Computed values

Within r2SCAN+rVV10, IrO$_2$(110)/Ta(100) is found to have a work of interfacial separation of 6.09 J m-2, a closest atomic contact across the interface of 2.07 Å and a contact potential difference Φ(IrO$_2$) − Φ(Ta) of 2.21 eV.
NbRuSb(100)/Ca$_4$As$_2$O(001) was studied in r2SCAN+rVV10, where its work of interfacial separation equals 1.76 J m-2, its closest atomic contact across the interface equals 2.85 Å and its interfacial dipole equals 1.79 eV.
Within r2SCAN+rVV10, Pd$_3$B(010)/MgAl$_2$O$_4$(111) (remark: this method failed a lab check: work of separation) is found to have a work of interfacial separation of 2.55 J m-2.
Sc$_2$O$_3$(110)/K$_2$Se(110) was studied in r2SCAN+rVV10, where its work of interfacial separation equals 0.84 J m-2, its closest atomic contact across the interface equals 2.54 Å and its interfacial dipole equals 0.75 eV.
Within r2SCAN+rVV10, Pna21 ZnCl2(010) on P63/mmc InGaO3(10-10) is found to have a work of interfacial separation of 0.71 J m-2, a closest atomic contact across the interface of 1.92 Å and an interfacial dipole of 0.50 eV.
Within r2SCAN+rVV10, I-42d ZnSnSb2(100) on R-3m CuFeO2(01-12) is found to have a work of interfacial separation of 0.35 J m-2, a closest atomic contact across the interface of 2.77 Å and an interfacial dipole of -0.50 eV.
Na(110) in contact with Mo$_2$C(110) (ζ-Fe2N structure) was studied in r2SCAN+rVV10, where its work of separation (WoS) equals 1.43 J m-2, its min(W$_{sep}$, 2γ_metal) equals 0.53 J m-2, its contact angle (CA) equals 0 ° and its film–substrate separation equals 1.95 Å.
Within r2SCAN+rVV10, Os(0001) on WO3(010) (monoclinic tungsten trioxide structure) (remark: this method failed a lab check: a work of adhesion's change between two substrates) is found to have a work of separation (WoS) of 0.88 J m-2, a min(W$_{sep}$, 2γ_metal) of 0.88 J m-2 and a contact angle (CA) of 139 °.
CuAu(101) in contact with BaO(001) (rock salt structure) was studied in r2SCAN+rVV10 (remark: this method failed a lab check: a work of adhesion's change between two substrates), where its work of separation (WoS) equals 0.90 J m-2, its min(W$_{sep}$, 2γ_metal) equals 0.90 J m-2 and its contact angle (CA) equals 111 °.
Within r2SCAN+rVV10, In(101) in contact with Si$_3$N$_4$(0001) (β-silicon nitride structure) (remark: this method failed its lab check) is found to have a work of separation (WoS) of 0.87 J m-2, a min(W$_{sep}$, 2γ_metal) of 0.87 J m-2 and a contact angle (CA) of 47 °.
Within r2SCAN+rVV10, AlInP$_2$(100) [zincblende (110)]/Mg$_3$Sb$_2$(0001) is found to have a work of interfacial separation of 1.04 J m-2, a closest atomic contact across the interface of 2.48 Å and an interfacial dipole of 1.43 eV.
Pm-3m PrB6(111) on P-62m Pd2Si(0001) was studied in r2SCAN+rVV10, where its work of interfacial separation equals 2.16 J m-2, its closest atomic contact across the interface equals 2.17 Å and its contact potential difference Φ(PrB$_6$) − Φ(Pd$_2$Si) equals -0.30 eV.
Within r2SCAN+rVV10, Y$_2$BiO$_2$(101)/Mo$_2$C(101) is found to have a work of interfacial separation of 2.23 J m-2, a closest atomic contact across the interface of 2.09 Å and a contact potential difference Φ(Y$_2$BiO$_2$) − Φ(Mo$_2$C) of -1.72 eV.
SiC(110) [F$\bar{4}$3m]/Bi$_2$Te$_3$(0001) was studied in r2SCAN+rVV10, where its work of interfacial separation equals 0.51 J m-2, its closest atomic contact across the interface equals 2.23 Å and its interfacial dipole equals 0.46 eV.
HfSiO$_4$(101)/Ag$_2$O$_3$(010) was studied in r2SCAN+rVV10, where its work of interfacial separation equals 1.75 J m-2, its closest atomic contact across the interface equals 2.08 Å and its interfacial dipole equals -0.20 eV.
Ta$_2$O$_5$(110)/LiBr(100) was studied in r2SCAN+rVV10, where its work of interfacial separation equals 0.70 J m-2, its closest atomic contact across the interface equals 1.96 Å and its interfacial dipole equals -0.52 eV.